{"compound": "monoclinic RbPuO3Cl", "space_group": "P2_1/m", "method": "r²SCAN", "formation energy [eV per atom]": -2.5}